{"formula": "monoclinic TeOBr2", "sg": "P21/m, no. 11", "xc": "r2SCAN meta-GGA", "electronic permittivity by r2SCAN": 5.41}
{"formula": "tetragonal CsScCl2F2", "sg": "P4/mmm, no. 123", "xc": "DD-r2SCANH with spin-orbit coupling", "excess of the least direct gap over the band gap by DD-r2SCANH [eV]": 0.00}
{"formula": "MoS2 incorporating 50% WS2 and 10^19.1 niobium atoms per cm³, grown at 900 °C with anion share 0.4 under a hydrogen pressure of 10^−3.5 bar and subsequently heat-treated at 425 °C", "xc": "r2SCAN", "remark": "hydrogen from H2 or its compound with the anion, whichever gives it the lower chemical potential", "log10 of the holes per cm³": 18.53, "acceptor level [eV]": 0.104, "log10 of the solubility per cm³": 20.46, "supersaturation [eV]": -0.732}
{"formula": "cubic UN2 (uranium dinitride)", "sg": "Fm-3m, no. 225", "xc": "r2SCAN+rVV10", "density [g/cm³]": 12.20, "cohesive energy [eV/atom]": 6.82, "measured": "density = 11.73 g/cm³ (cubic, theoretical (full) density)"}
{"formula": "Li8Pd5H6", "sg": "I4/mmm", "xc": "r2SCAN meta-GGA", "volume [Å³/atom]": 10}
{"formula": "layered perovskite Ca3Ti2O7", "xc": "r2SCAN meta-GGA", "volume [Å³/atom]": 12}
{"formula": "Si: the Si(001) surface with 1 C and 2 H added, and 2 Si removed, structure 804fb5", "xc": "PBEsol", "energy from the start [eV]": 0.31}
{"formula": "orthorhombic Zn4SiPo6", "sg": "C222, no. 21", "xc": "r2SCAN+rVV10", "net magnetic moment [μB/atom]": 0.0}